- monoclinic VZr₃Hf₂N₆ [C2, no. 5], +1.5% uniaxial strain along [010]: GGA-PBE DOS within ~0.4 eV of E_F 0.372 states/eV per atom